wurtzite GaN with germanium substituted on 6.25% of cation sites and a compensating cation-vacancy concentration of 2.08% of cation sites, stress-free, one quasi-random Ga44Ge3N48 cell | r2SCAN+rVV10 (remark: not checked against measurements) | static relative permittivity ε_r normal to c at constant strain 9.74 | static dielectric constant parallel to c at constant strain, ε_∥^S 10.67
wurtzite GaN with Zn on 33.3% of the cation sites and Ta on 16.7% of the cation sites, stress-free, one quasi-random Ga24Zn16Ta8N48 cell | r2SCAN+rVV10 (remark: not checked against measurements) | static relative permittivity ε_r normal to c at constant strain 11.45 | static dielectric constant parallel to c at constant strain, ε_∥^S 14.11
Mg and Ti co-doped wurtzite GaN (8.33% and 8.33% of cation sites, respectively), (0001) film at -2% biaxial strain, one quasi-random Ga40Mg4Ti4N48 cell | DFT-r2SCAN (remark: not checked against measurements) | static relative permittivity ε_r normal to c at constant strain 9.79 | static dielectric constant parallel to c at constant strain, ε_∥^S 11.54
Ca and Zr co-doped wurtzite AlN (16.7% and 16.7% of cation sites, respectively), (0001) film at -2% biaxial strain, one quasi-random Al32Ca8Zr8N48 cell | DFT-PBEsol (remark: not checked against measurements) | static relative permittivity ε_r normal to c at constant strain 10.81 | static dielectric constant parallel to c at constant strain, ε_∥^S 13.08
wurtzite ZnO with Li on 4.17% of the cation sites and Sc on 4.17% of the cation sites, stress-free, one quasi-random Zn44Li2Sc2O48 cell | DFT-PBEsol (remark: not checked against measurements) | static relative permittivity ε_r normal to c at constant strain 9.62 | static dielectric constant parallel to c at constant strain, ε_∥^S 10.71
wurtzite GaN with La on 8.33% of the cation sites, (0001) film at -2% biaxial strain, one quasi-random Ga44La4N48 cell | DFT (LDA) (remark: not checked against measurements) | static relative permittivity ε_r normal to c at constant strain 10.98 | static dielectric constant parallel to c at constant strain, ε_∥^S 12.46
Zn and Si co-doped wurtzite AlN (4.17% and 4.17% of cation sites, respectively), stress-free, one quasi-random Al44Zn2Si2N48 cell | DFT-HSE06 | static relative permittivity ε_r normal to c at constant strain 7.87 | static dielectric constant parallel to c at constant strain, ε_∥^S 9.28
Zn and W co-doped wurtzite GaN (6.25% and 2.08% of cation sites, respectively), stress-free, one quasi-random Ga44Zn3WN48 cell | r2SCAN+rVV10 (remark: not checked against measurements) | static relative permittivity ε_r normal to c at constant strain 10.09 | static dielectric constant parallel to c at constant strain, ε_∥^S 11.51
wurtzite Zn₀.₆₇Mg₀.₃₃O with lanthanum substituted on 8.33% of cation sites and a compensating cation-vacancy concentration of 4.17% of cation sites, stress-free, one quasi-random Zn26Mg16La4O48 cell | r2SCAN+rVV10 (remark: not checked against measurements) | static relative permittivity ε_r normal to c at constant strain 10.72 | static dielectric constant parallel to c at constant strain, ε_∥^S 11.48
wurtzite-type AlN with gadolinium substituted on 33.3% of the cation sites, (0001) film at -2% biaxial strain, one quasi-random Al32Gd16N48 cell | DFT-PBEsol (remark: not checked against measurements) | static relative permittivity ε_r normal to c at constant strain 11.43 | static dielectric constant parallel to c at constant strain, ε_∥^S 13.40
wurtzite GaN with Y on 33.3% of the cation sites, (0001) film at 0% biaxial strain, one quasi-random Ga32Y16N48 cell | DFT (LDA) (remark: not checked against measurements) | static relative permittivity ε_r normal to c at constant strain 11.85 | static dielectric constant parallel to c at constant strain, ε_∥^S 15.36
wurtzite AlN with Ga on 16.7% of the cation sites and Y on 16.7% of the cation sites, stress-free, one quasi-random Al32Ga8Y8N48 cell | DFT-PBEsol | static relative permittivity ε_r normal to c at constant strain 10.06 | static dielectric constant parallel to c at constant strain, ε_∥^S 12.23
wurtzite-type ZnO with magnesium substituted on 33.3% of the cation sites, (0001) film at +1% biaxial strain, one quasi-random Zn32Mg16O48 cell | DFT-PBEsol (remark: not checked against measurements) | static relative permittivity ε_r normal to c at constant strain 8.14 | static dielectric constant parallel to c at constant strain, ε_∥^S 9.35
Li and P co-doped wurtzite AlN (4.17% and 4.17% of cation sites, respectively), stress-free, one quasi-random Al44Li2P2N48 cell | DFT-PBEsol | static relative permittivity ε_r normal to c at constant strain 8.58 | static dielectric constant parallel to c at constant strain, ε_∥^S 10.28
Zn and Hf co-doped wurtzite GaN (4.17% and 4.17% of cation sites, respectively), stress-free, one quasi-random Ga44Zn2Hf2N48 cell | DFT-HSE06 (remark: not checked against measurements) | static relative permittivity ε_r normal to c at constant strain 9.51 | static dielectric constant parallel to c at constant strain, ε_∥^S 10.77
wurtzite AlN with Mg on 16.7% of the cation sites and Hf on 16.7% of the cation sites, (0001) film at -3% biaxial strain, one quasi-random Al32Mg8Hf8N48 cell | DFT-r2SCAN (remark: not checked against measurements) | static relative permittivity ε_r normal to c at constant strain 8.70 | static dielectric constant parallel to c at constant strain, ε_∥^S 10.60
Mg and Ge co-doped wurtzite AlN (4.17% and 4.17% of cation sites, respectively), stress-free, one quasi-random Al44Mg2Ge2N48 cell | DFT-r2SCAN | static relative permittivity ε_r normal to c at constant strain 7.86 | static dielectric constant parallel to c at constant strain, ε_∥^S 9.24
Zn and Zr co-doped wurtzite GaN (16.7% and 16.7% of cation sites, respectively), stress-free, one quasi-random Ga32Zn8Zr8N48 cell | DFT-HSE06 (remark: not checked against measurements) | static relative permittivity ε_r normal to c at constant strain 10.90 | static dielectric constant parallel to c at constant strain, ε_∥^S 14.62
wurtzite Al0.67Sc0.33N with Hf on 18.8% of the cation sites and compensating vacancies on 6.25% of the cation sites, stress-free, one quasi-random Al20Sc16Hf9N48 cell | DFT-HSE06 | static relative permittivity ε_r normal to c at constant strain 10.55 | static dielectric constant parallel to c at constant strain, ε_∥^S 32.73
Ca and Zr co-doped wurtzite AlN (8.33% and 8.33% of cation sites, respectively), (0001) film at -3% biaxial strain, one quasi-random Al40Ca4Zr4N48 cell | DFT-r2SCAN (remark: not checked against measurements) | static relative permittivity ε_r normal to c at constant strain 8.76 | static dielectric constant parallel to c at constant strain, ε_∥^S 10.64
wurtzite Al₀.₇₅Sc₀.₂₅N with 8.33% Be on the cation sublattice and 8.33% O on the anion sublattice, stress-free, one quasi-random Al32Sc12Be4N44O4 cell | DFT-PBEsol | static relative permittivity ε_r normal to c at constant strain 9.53 | static dielectric constant parallel to c at constant strain, ε_∥^S 12.93
Zn and Sn co-doped wurtzite GaN (16.7% and 16.7% of cation sites, respectively), stress-free, one quasi-random Ga32Zn8Sn8N48 cell | DFT (LDA) (remark: not checked against measurements; the gap is narrow, which makes responses unsure) | static relative permittivity ε_r normal to c at constant strain 11.51 | static dielectric constant parallel to c at constant strain, ε_∥^S 12.69
wurtzite ZnO with Cd on 25% of the cation sites, stress-free, one quasi-random Zn36Cd12O48 cell | DFT-r2SCAN (remark: not checked against measurements) | static relative permittivity ε_r normal to c at constant strain 9.73 | static dielectric constant parallel to c at constant strain, ε_∥^S 10.67
Be and Si co-doped wurtzite AlN (4.17% and 4.17% of cation sites, respectively), stress-free, one quasi-random Al44Be2Si2N48 cell | DFT-PBEsol | static relative permittivity ε_r normal to c at constant strain 8.43 | static dielectric constant parallel to c at constant strain, ε_∥^S 9.99